Task: estimate the HSE06 ΔSCF on r2SCAN geometries result for an In atom (neighbours O at 2.05, 2.09, 2.12, 2.18 and 2.19 Å; nearest metal In at 3.08 Å; 2.38 Å from the defect) at an O vacancy (charge +2; the missing O was bonded to 2 In, 1 Ga and 1 Zn; nearest metals In at 2.4 Å, In at 2.5 Å, Zn at 2.5 Å, Ga at 2.9 Å and Ga at 3.4 Å) in amorphous InGaZnO₄ quenched at 3 K/ps (remark: not checked against measurements; a learned potential made the glass; without the cell's charged background, about 0.2 eV higher per unit of positive charge).
Answer: core-level In 3d binding-energy shift (relative to its element's mean in the defect-free film) 0.43 eV